Simulation summary

When the band of the symmetric N-C stretch of CH3 bonded to N (mixed with the torsion of OH bonded to Si; the lower in wavenumber of 2 such; one mode per cell) at the reacting site after the step O-SiMe3* + SiH(NMe2)3 → O-SiH(NMe2)2* + SiMe3(NMe2) (earlier: SiMe3(NMe2) binds at O-H and loses NMe2 as HNMe2) on SiO2(101) (α-cristobalite, 4.9 single silanols/nm²) (1.6 nm² cell) is calculated with r2SCAN+rVV10 (remark: the product may have lower forms), the avg. bond length (stretching bonds) is 1.466 angstrom, the Cartesian interatomic force constant along the bond is 19.3 eV/Å² and the band composition (share of the assigned motion) is 52 %.